Q: What does HSE12s give for a (0001) film of VSn2 (about 7 Å thick) (remark: doubtful)?
A: The workfunction is 4.19 eV.

Task: estimate the N12 result for the (010) surface of MgCd2Se3 (Imm2) (12.8 Å film).
Answer: CBM depth below vacuum 4.08 eV